Crystal & System & Theory & Remark & Polar displacement of the cations relative to the anions in the film's middle (in-plane magnitude) [Å] & Polar displacement of the cations relative to the anions in the film's middle (out-of-plane magnitude) [Å] \\
\hline
slab model of the tetragonal Hf$_{0.5}$Zr$_{0.5}$O$_{2}$ (100) surface (P42/nmc, free-standing, 8 cation layers) & hkl in the 3.6 × 3.6 × 5.2 Å setting, alternating-plane Hf/Zr ordering, each face carrying 1 × (3 O → 2 N) in a 37 Å² surface cell & r2SCAN+rVV10 & not checked against measurements; it may have no barrier to the lower form; only metastable & 0.036 & 0.017 \\